DFT results

Within PET-OMat-S (machine-learned potential), C15 NbCr2 (space group Fd-3m) (-1.2% uniaxial strain parallel to [110]) is found to have a strain energy per atom of 1.067 meV/atom and a uniaxial stress (tension positive) of -2.036 GPa.
Within PET-OMat-S (machine-learned potential), CsCl-type CoSi (applied [001]–[110] shear of +4.5%) is found to have a strain energy per atom of 5.532 meV/atom and a shearing stress of 3.705 GPa.
K3HCl2 (space group P-3m1) (+1.5% uniaxial strain along [11-20]) was studied in r2SCAN, where its strain energy per atom equals 0.398 meV/atom and its uniaxial stress (tension positive) equals 0.297 GPa.
Within AM05, Mg2Cd3S5 (space group R3m) (+1.5% biaxial strain in the (0001) plane) is found to have a strain energy per atom of 3.349 meV/atom and a ⟨σ∥⟩ (tension positive) of 1.444 GPa.
rhombohedral WS2 (+2.4% strain along the [1-100] axis, no transverse cell relaxation) was studied in SCAN+rVV10, where its strain energy per atom equals 7.173 meV/atom and its uniaxial stress (tension positive) equals 5.731 GPa.
Within PBEsol, Mg4 Se1 Te3 (space group I-42m) (ε_biax = +1.6% in the (001) plane, all other strains zero) is found to have a strain energy per atom of 3.955 meV/atom and a ⟨σ∥⟩ (tension positive) of 1.249 GPa.
Pt2Mo-type VNi2 (space group Immm) (+2% uniaxial strain along [001]) was studied in PET-OMAD-S (machine-learned potential), where its strain energy per atom equals 3.844 meV/atom and its uniaxial stress (tension positive) equals 5.394 GPa.
Within GFN1-xTB (tight binding), 4H-SiC (+0.8% uniaxial strain parallel to [11-20]) is found to have a strain energy per atom of 0.786 meV/atom and a uniaxial stress (tension positive) of 2.787 GPa.
Within HISS, Cu4 Ni2 Sb3 Sn3 (space group R32) ((11-20) plane strained biaxially by +3%) (remark: doubtful) is found to have a strain energy per atom of 11.33 meV/atom.
Pt1 S2 Sn1 Te2 (space group P2/m) (-2.4% uniaxial strain parallel to [100]) was studied in r²SCAN+rVV10+SOC, where its strain energy per atom equals 1.004 meV/atom and its uniaxial stress (tension positive) equals -0.468 GPa.
2H-WSe2 (applied [11-20]–[0001] shear of +3%) was studied in GFN1-xTB (tight binding), where its strain energy per atom equals 0.873 meV/atom and its shearing stress equals 0.474 GPa.
Within PBEsol, Ba1 O4 Sr1 (space group Cmmm) ((100) plane strained biaxially by +0.5%) is found to have a strain energy per atom of 0.230 meV/atom and a ⟨σ∥⟩ (tension positive) of 0.821 GPa.